First-principles data

compound; space group; system; theory; result
chalcopyrite SnZnSb2; -; start: HSE06; G0W0 from HSE06 with spin-orbit coupling; "G₀W₀ margin of the topological class 0.36 eV; E_inv (G0W0, negative for inverted bands) 0.36 eV"
MgWB4; P6/mmm; -; G0W0 from HSE06 with spin-orbit coupling; G₀W₀ margin of the topological class 0.21 eV
Sn2In3As3; R3m; start: HSE06; G0W0 from HSE06 with spin-orbit coupling; G₀W₀ margin of the topological class 0.25 eV
GaZnIr; C2/c; start: HSE06; G0W0 from HSE06 with spin-orbit coupling; "G₀W₀ margin of the topological class 1.31 eV; E_inv (G0W0, negative for inverted bands) 1.31 eV; persistent inversion energy in the single-shot GW approximation 1.31 eV"
AgSbSe; Pnma; start: HSE06; G0W0 from HSE06 with spin-orbit coupling; "G₀W₀ margin of the topological class 0.61 eV; E_inv (G0W0, negative for inverted bands) 0.61 eV"
InSb; P-3m1; start: HSE06; G0W0 from HSE06 with spin-orbit coupling; "G₀W₀ margin of the topological class 0.35 eV; E_inv (G0W0, negative for inverted bands) -0.35 eV; persistent inversion energy in the single-shot GW approximation 0.00 eV"
NaIn4SnSb3; P-43m; start: HSE06; G0W0 from HSE06 with spin-orbit coupling; "G₀W₀ margin of the topological class 0.31 eV; E_inv (G0W0, negative for inverted bands) -0.31 eV; persistent inversion energy in the single-shot GW approximation -0.31 eV"